compound	space group	system	method	remark	result
MgZnTe2	Pmn21	electrons	HSE06 + SOC	-	highest power factor normalised by the relaxation time at 300 K 10 ×10¹⁰ W/(m K² s); highest power factor normalised by the relaxation time at 600 K 33 ×10¹⁰ W/(m K² s); highest power factor normalised by the relaxation time at 900 K 59 ×10¹⁰ W/(m K² s)
CaYCuSe3	Cmcm	electrons	r2SCAN + SOC	-	highest power factor normalised by the relaxation time at 300 K 4.9 ×10¹⁰ W/(m K² s); highest power factor normalised by the relaxation time at 600 K 13 ×10¹⁰ W/(m K² s); highest power factor normalised by the relaxation time at 900 K 24 ×10¹⁰ W/(m K² s)
TiGeO₄	I-4m2, #119	electron carriers	HSE06 + SOC	-	highest power factor normalised by the relaxation time at 300 K 12 ×10¹⁰ W/(m K² s); highest power factor normalised by the relaxation time at 600 K 23 ×10¹⁰ W/(m K² s); highest power factor normalised by the relaxation time at 900 K 33 ×10¹⁰ W/(m K² s)
Sr2LaBiO6	R-3	electrons	r2SCAN + SOC	-	highest power factor normalised by the relaxation time at 300 K 10 ×10¹⁰ W/(m K² s); highest power factor normalised by the relaxation time at 600 K 28 ×10¹⁰ W/(m K² s); highest power factor normalised by the relaxation time at 900 K 42 ×10¹⁰ W/(m K² s)
LiBaPO₄	P31c, #159	electron carriers	HSE06 + SOC	-	highest power factor normalised by the relaxation time at 300 K 3.1 ×10¹⁰ W/(m K² s); highest power factor normalised by the relaxation time at 600 K 8.4 ×10¹⁰ W/(m K² s); highest power factor normalised by the relaxation time at 900 K 15 ×10¹⁰ W/(m K² s)
marcasite-type RuSb₂	Pnnm, #58	p-type carriers	HSE06 + SOC	-	highest power factor normalised by the relaxation time at 300 K 25 ×10¹⁰ W/(m K² s); highest power factor normalised by the relaxation time at 600 K 80 ×10¹⁰ W/(m K² s); highest power factor normalised by the relaxation time at 900 K 130 ×10¹⁰ W/(m K² s)
LiCa₂SiN₃	P2₁/c, #14	electron carriers	HSE06 + SOC	-	highest power factor normalised by the relaxation time at 300 K 8.4 ×10¹⁰ W/(m K² s); highest power factor normalised by the relaxation time at 600 K 17 ×10¹⁰ W/(m K² s); highest power factor normalised by the relaxation time at 900 K 25 ×10¹⁰ W/(m K² s)
MgHg₂Cd₂Se₅ (magnesium mercury cadmium selenide)	I-4m2, #119	electron carriers	r2SCAN + SOC	The undoped crystal's own electrons and holes change the coefficient by 10 μV/K or more up to 10¹⁸ per cm³ at 900 K, and the second set's often at heavier doping and lower temperature too. Those values hang on the gap, and on giving electrons and holes the same relaxation time. r2SCAN usually makes a gap too narrow. HSE06 gives these bands a gap of 0.86 eV	highest power factor normalised by the relaxation time at 300 K 1.0 ×10¹⁰ W/(m K² s); highest power factor normalised by the relaxation time at 600 K 2.8 ×10¹⁰ W/(m K² s); highest power factor normalised by the relaxation time at 900 K 5.0 ×10¹⁰ W/(m K² s)
CdZn₃Te₄ (cadmium zinc telluride)	P-43m, #215	electron carriers	HSE06 + SOC	-	maximum power factor per unit relaxation time (PF/τ) for Seebeck magnitudes ≥ 100 μV/K at 600 K 3.6 ×10¹⁰ W/(m K² s)
AgCuCdSiTe₄	I-4, #82	p-type carriers	r2SCAN + SOC	The undoped crystal's own electrons and holes change the coefficient by 10 μV/K or more up to 10¹⁸ per cm³ at 600 K and up to 10¹⁹ at 900 K, and the second set's often at heavier doping and lower temperature too. Those values, of which some even have their sign reversed, hang on the gap, and on giving electrons and holes the same relaxation time. r2SCAN usually makes a gap too narrow. HSE06 gives these bands a gap of 0.96 eV	highest power factor normalised by the relaxation time at 300 K 5.2 ×10¹⁰ W/(m K² s); highest power factor normalised by the relaxation time at 600 K 20 ×10¹⁰ W/(m K² s); highest power factor normalised by the relaxation time at 900 K 38 ×10¹⁰ W/(m K² s)
SrCaTe₂ (strontium calcium telluride)	R-3m, #166	p-type carriers	r2SCAN + SOC	-	highest power factor normalised by the relaxation time at 300 K 5.2 ×10¹⁰ W/(m K² s); highest power factor normalised by the relaxation time at 600 K 14 ×10¹⁰ W/(m K² s); highest power factor normalised by the relaxation time at 900 K 24 ×10¹⁰ W/(m K² s)
ZrRu3C	Pm-3m	holes	HSE06 + SOC	-	highest power factor normalised by the relaxation time at 300 K 0.017 ×10¹⁰ W/(m K² s); highest power factor normalised by the relaxation time at 600 K 0.072 ×10¹⁰ W/(m K² s); highest power factor normalised by the relaxation time at 900 K 0.15 ×10¹⁰ W/(m K² s)